Computed values

According to r²SCAN, Ta on Ge's site in diamond-cubic Ge (Fd-3m) has a nearest-neighbour Ta–Ge distance, charge state 0 of 2.52 Å and a Ta displacement from the ideal lattice site, charge state 0 of 0.14 Å.